First-principles data

rhombohedral RuCo2Ni2 in R-3m, +1.6% biaxial strain parallel to (0001), zero out-of-plane strain by HISS -> density of states N(E) averaged over approximately E_F ± 0.2 eV 0.410 states/eV per atom, spin polarization P close to the Fermi level -39.44 %, largest local spin magnetic moment μ_spin 1.869 μ_B
rhombohedral CuAlSn2O6 in R3 by OFR2 -> density of states N(E) averaged over approximately E_F ± 0.2 eV 0.696 states/eV per atom
tetragonal La2Mn2O3S2 in I4/mmm, in the unit cell of La2Fe2O3S2 by WC -> density of states N(E) averaged over approximately E_F ± 0.2 eV 0.357 states/eV per atom, spin polarization P close to the Fermi level 11.94 %, largest local spin magnetic moment μ_spin 4.082 μ_B
tetragonal VCo3Al2 in P4/mmm, in the unit cell of VCo3Ga2 by r2SCAN -> density of states N(E) averaged over approximately E_F ± 0.2 eV 0.583 states/eV per atom